First-principles data

Compound & Space group & Theory & net spin moment [Bohr magnetons per atom] \\
\hline
KCa2Fe4As4F2 & I4/mmm & r2SCAN & 0.00 \\
MgNiP$_2$O$_7$ & P$\bar{1}$, no. 2 & r2SCAN+U & 0.00 \\
BiRuO$_4$ & Cmcm, no. 63 & r2SCAN & 0.00 \\
Co5In6 & Immm & r2SCAN & 0.00 \\
Tl$_2$Cr$_2$GeS$_6$ & C2/m, no. 12 & r2SCAN & 0.00 \\
VRhIrGa & I-4m2 & r2SCAN & 0.12 \\
RaSrBiFeO6 & F-43m & r2SCAN+U & 0.00 \\
Mn3CrTe8 & R-3m & r2SCAN+rVV10 & 0.97 \\
Sr$_2$MnO$_3$S & P4/nmm, no. 129 & r2SCAN & 0.00 \\
YbIr$_6$Si$_4$ & P$\bar{6}$m2, no. 187 & r2SCAN & 0.00 \\
GdPo & P-6m2 & r2SCAN+rVV10 & 3.98 \\
Y$_3$Co$_2$Sn$_4$ & C2/m, no. 12 & r2SCAN & 0.00 \\
EuNi2SiP & I4mm & r2SCAN & 0.00 \\
Nb$_4$MoSe$_{10}$ & R3m, no. 160 & r2SCAN+rVV10 & 0.23 \\
TiTaMn$_2$ & Fm$\bar{3}$m, no. 225 & r2SCAN & 0.15 \\
MgMn$_3$Pd$_4$ & Fmmm, no. 69 & r2SCAN & 0.00 \\